Computed values

crystal & space group & theory & remark & result \\
\hline
YAl₇N₈ & No. 8 & r2SCAN with independent particles and HSE06's gap, where absorption reaches 1 per μm & by direct transitions alone, 0.50 eV above the indirect gap & E(α = 1 μm⁻¹) 5.06 eV \\
GdNi & Cmcm & phonons alone in PBEsol, with the spins held in order, at 300 K & - & electron mean free path due to electron-phonon scattering at room temperature 5.7 nm; ρph(300 K) 21.88 μΩ·cm \\
Rb₃CuO₂ & No. 14 & r2SCAN+U & - & total magnetic moment per atom 0.00 Bohr magnetons per atom \\
BaMgBi₂ & No. 139 & r2SCAN+rVV10 & - & density ρ 7.09 g/cm3; formation energy ΔEcp relative to the most competing phases -15 meV atom⁻¹; cohesive energy (E_coh) 3.10 eV/atom; electronic DOS g(EF) 0.18 per eV per atom \\